Computed values

- Na2InGa (space group F-43m, #216): PBEsol+D3(BJ) E_f -0.15 eV per atom
- Pb6SnSe7 (space group I4/mmm): GFN1-xTB (tight binding) Hill-averaged shear modulus GH 44.58 GPa, Young's modulus (Voigt–Reuss–Hill average) 115.9 GPa, elastic stiffness constant C11 160.0 GPa, elastic stiffness constant C12 128.2 GPa, elastic stiffness constant C13 2.54 GPa, elastic stiffness constant C33 280.4 GPa